[PBE0-D3(BJ)//ωB97X-D3(BJ)] the gas-phase dissociative electron attachment e⁻ + MoO3 → MoO2 + O⁻ (remark: not checked against measurements): thermodynamic energy threshold E_thr at 0 K = 4.34 eV
[rev-vdW-DF2] SiHF3(ads) on the mixed Mo–Si termination of tetragonal MoSi2(110) (remark: this method missed its lab check on binding energies): free energy of adsorption with harmonic vibrational contributions at 200 °C and 10 Pa = 0.07 eV, free energy of adsorption with harmonic vibrational contributions at 300 °C and 10 Pa = 0.31 eV, free energy of adsorption with harmonic vibrational contributions at 400 °C and 10 Pa = 0.55 eV
[RPBE on rescaled rev-vdW-DF2 geometries] W_Pd in Pd(100) (site depth 3.9 Å) (remark: the same calculation in rev-vdW-DF2 missed its lab check on pure metals): substitution energy of W for Pd relative to bulk W and bulk Pd = -1.33 eV
[HSE06 hybrid DFT] diamond cubic elemental silicon, Li_i diffusion, path: the lowest for long-range travel, charge +1 (remark: the same calculation in r2SCAN missed its lab check): lowest principal value of the elastic dipole difference, saddle point minus orientation-averaged ground state (positive = expansive) = -0.8 eV, second-largest eigenvalue of the migration dipole tensor P_sad − ⟨Pgs⟩, ground state averaged over its orientations, positive sign for dilation = 2.8 eV, max. principal value of the migration dipole tensor, transition state minus orientational average of the ground state (> 0 for expansion) = 2.8 eV
[HISS + transition-state theory with r²SCAN prefactors] an O vacancy in amorphous InGaZnO4 of low density (4.75 g/cm³), 168-atom sample no. 3 (remark: a learned potential made the glass; not checked against measurements): log10 D (cm²/s) at 100 °C, EF at the CBM, with trapping in charge state 0 = -35.5, log10 D (cm²/s) at 200 °C, EF at the CBM, with trapping in charge state 0 = -28.2, log10 D (cm²/s) at 300 °C, EF at the CBM, with trapping in charge state 0 = -23.4, log10 D (cm²/s) at 400 °C, EF at the CBM, with trapping in charge state 0 = -20.0
[DFT (PBEsol)] single Ir adatom at an A-type step on Ir(111) with 50% Mn in the edge row, at every other site (remark: the adatom is metastable, as it's lower once it enters or rearranges the surface; the added element's arrangement is assumed): adsorption energy difference between the foot of the step and the terrace (step minus terrace, negative if the step is favored) = -1.541 eV
[B2GP-PLYP-D3(BJ)//ωB97X-D3(BJ)] gas-phase dissociative electron attachment e⁻ + MoCl3(NMe2) → MoCl3⁻ + NMe2 (remark: not checked against measurements): thermodynamic energy threshold E_thr at 0 K = 0.68 eV
[r2SCAN meta-GGA] α-quartz silicon(IV) oxide [P3_221, #154], iridium incorporated on the silicon sublattice (Ir_Si), spin magnetic moments of 3 and 2 μB in charge states 0 and -1, respectively, metastable in charge state -1 (remark: such values missed their lab check): Franck–Condon energy EFC in final charge state 0, from the ground-state geometry of initial charge state -1 = 1.03 eV, SHR in charge state 0, from the geometry of charge state -1 = 42, ħΩ (charge 0, 0/-1 configuration coordinate) = 18 meV, Franck–Condon energy EFC in final charge state -1, from the ground-state geometry of initial charge state 0 = 0.99 eV, SHR in charge state -1, from the geometry of charge state 0 = 36, ħΩ (charge -1, 0/-1 configuration coordinate) = 20 meV
[LAK + Landauer transport] Σ17 (530)[001] symmetric tilt grain boundary in rock-salt TiN (remark: the same calculation in r2SCAN missed its lab check on pure metals' clean boundaries): area-specific resistance = 0.891 fΩ m², mean electron reflection probability = 52.5 %, area-normalised Landauer conductance, G/A = 0.5893 ×10¹⁵ S/m²
[DD-r²SCAN] monoclinic hafnium(IV) oxide, zirconium-vacancy pair (Zr_Hf–V_O), on O bonded to 4 Hf at 2.20 Å on average, magnetization 1 μB per cell at charge -1 and 0 μB per cell at charge -2 (remark: the spin is unsure; such values missed their lab check): Franck–Condon energy EFC in final charge state -1, from the ground-state geometry of initial charge state -2 = 0.73 eV, SHR in charge state -1, from the geometry of charge state -2 = 18, ħΩ (charge -1, -1/-2 configuration coordinate) = 30 meV, Franck–Condon energy EFC in final charge state -2, from the ground-state geometry of initial charge state -1 = 0.64 eV, SHR in charge state -2, from the geometry of charge state -1 = 16, ħΩ (charge -2, -1/-2 configuration coordinate) = 29 meV
[r²SCAN+rVV10 on rescaled rev-vdW-DF2 geometries] P/NiSi(010) (Ni–Si-terminated surface), axes b < a < c, 1.7 P atoms/nm², most stable site (remark: the same calculation in rev-vdW-DF2 missed its lab check on pure metals): energy change on dissociating gaseous PH3 into one P adatom and 3/2 H2(g) (negative if energy is released) = -1.47 eV
[r²SCAN+rVV10] Cu2O(100) with 5.6 bridging OH/nm² (model of native copper oxide), reaction BuSH → SBu* + H* (by S-H scission; BuSH = butanethiol), slab cell with a surface area of 1.43 nm²: dTS(H–O) of the bond formed in the reaction = 1.60 Å, dTS(S–Cu) of the bond formed in the reaction = 2.20 Å, dTS(S–H) of the bond cleaved in the reaction = 1.43 Å, lower bound on ν_imag of the transition state = 274 cm^-1
[r2SCAN meta-GGA] hafnon (hafnium(IV) silicate), oxygen monovacancy (V_O), net spin moment: 1 μB for charge -1, 0 μB for charge -2 (remark: one charge is never the lowest (negative U); the spin is unsure; a lower electronic state was found; such values missed their lab check): emission linewidth at 0 K for hole capture by the -2 charge state = 0.50 eV
[ωB97X-D3(BJ)] intermediate in the Rh(SiH3)(CO)2 + SiH3CH2CHCH2 channel of the gas-phase Rh(CH2CHCH2)(CO)2 + Si2H6 reaction, singlet, with only the breaking Rh–C and forming Rh–Si bonds present among the reacting bonds: Rh-C bond length (bond that breaks during the reaction) = 2.16 Å, Mayer bond order (MBO) of the Rh–C bond cleaved during the reaction = 1.61, breaking Si–Si bond length = 2.93 Å, MBO of the breaking Si–Si bond = 0.17, separation of the rhodium and silicon atoms between which the reaction forms a bond = 2.37 Å, bond order (Mayer) of the Rh–Si bond formed on going from reactants to products = 0.78
[ωB97M-V/C-PCM//B3LYP-D4] aqueous cleavage of the Si-O bond of Si(OSiH3)2(SiH3)-OSiH3 (a cluster model of silicon's native oxide) by acid hydrolysis with H3O⁺, 3 extra explicit H2O, [etchant] = 1 M, associative pathway (remark: this method missed its lab check; the change with temperature is unreliable; probably too high, as the hydronium must stay beside the bond): common logarithm of the transition-state theory (TST) rate per bond per second in 1 molar etchant at 80 °C = -3.2, common logarithm of the transition-state theory (TST) rate per bond per second in 1 molar etchant at 160 °C = -2.2
[PBEsol + Boltzmann transport with a constant mean free path] orthorhombic CoMoB [Pnma, #62], after r2SCAN structural relaxation, unit cell with b < a < c (remark: not checked against measurements): three-axis-averaged transverse orbital Δρ/ρ(0) at Bℓ = 100 T nm (ℓ the mean free path) = 2.5 %, three-axis-averaged transverse orbital Δρ/ρ(0) at Bℓ = 1000 T nm (ℓ the mean free path) = 75 %, orbital contribution to the longitudinal magnetoresistance at Bλ = 100 T nm, averaged over x, y and z = 0.80 %, orbital contribution to the longitudinal magnetoresistance at Bλ = 1000 T nm, averaged over x, y and z = 15 %